DFT results

compound; symmetry; case; functional; remark; result; measured
CoPd2; C2/m; (001) surface, 17.8 Å film; HSE06; -; E_vac − EF 4.58 eV; -
SrPd4Ag; F-43m; Ba substituting for Sr, 1 in 4; MS1; doubtful: it includes the strain energy of another functional's geometry; energy of substitution 0.57 eV; -
(10-11) Cu2Ag3 surface; R-3m; 12.0 Å thick film; PBEsol; -; calculated band gap 0.00 eV; -
Ru6Nb7B8; P6/m; point defect P_B (6-fold site), site fraction 1/16; MACE-MPA-0 (machine-learned potential); -; energy of substitution -0.42 eV; -
ordered AlSb0.75P0.25; P-43m; -; GW (G₀W₀@r2SCAN); -; calculated band gap 1.70 eV; -
KCuTe; P63/mmc; (11-20) surface, 11.0 Å film; LDA; doubtful: it includes the strain energy of another functional's geometry; surface energy 0.53 J/m2; -
(110) TlHgKTe surface; F-43m; 5.7 Å thick film; HSE06; doubtful: the cells may differ in a second way, such as a distortion that only some of them made, so their differences needn't come from the stated change; surface energy 0.10 J/m2; -
Pt2Pd7; P-62m; -; PBEsol; -; lowest q = 0 optical phonon frequency ν_opt (minus sign if imaginary) -26.00 cm^-1; -
BiCa4Te2Br; I4/mmm; point defect P_Bi, site fraction 1/5; HSE06; -; "calculated widest gap in the density of states around EF 1.842 eV; calculated energy gap between occupied and unoccupied states 1.842 eV"; -
(100) Sn2CaK2S4 surface; C2/m; 13.0 Å thick film; r2SCAN; -; surface energy 0.29 J/m2; -
Ga4In2PSb5; P3m1; -; r2SCAN; -; calculated energy gap between occupied and unoccupied states 0.000 eV; -
Cu2MnGeSe4; I-42m; neutral O interstitial, 32-atom cell; PBEsol; -; "density of states within about 0.4 eV of the Fermi energy 0.225 states/eV per atom; DOS spin polarization near EF 21.45 %; total spin magnetic moment of the cell 19.35 Bohr magnetons; maximum atom-resolved spin moment 4.050 Bohr magnetons"; -
trirutile VTa2O6; -; point defect F_O (site 2 of 2), site fraction 1/24; HSE06; not the ground state; "a 4.786 Å; lattice parameter c 9.138 Å; average nearest-neighbor distance at the 3-coordinate dopant site 2.195 Å; per-atom volume change ΔV/V0 0.420 %"; -
LiCa2ReO6; C2/m; neutral O vacancy (2-fold site), 40-atom cell; r2SCAN+D3(BJ); -; "calculated widest gap in the density of states around EF 1.920 eV; calculated energy gap between occupied and unoccupied states 0.000 eV"; -
Cr2GaC MAX phase; P63/mmc; As substituting for Ga, 1 in 8; HSE06; -; "density of states within about 0.4 eV of the Fermi energy 0.206 states/eV per atom; DOS spin polarization near EF -12.02 %; total spin magnetic moment of the cell 22.38 Bohr magnetons; maximum atom-resolved spin moment 2.270 Bohr magnetons"; -
V; Im-3m; (11-20) surface, 10.7 Å film; r2SCAN; -; surface energy 2.63 J/m2; V (bcc, Im-3m): mean surface energy = 2.5 J/m²